Calculated properties

Calculations on L12 trinickel silicide (+2.25% shear strain between [110] and [001]) with r²SCAN (remark: without LO-TO splitting) yield an ω_max(Γ) of 343 1/cm.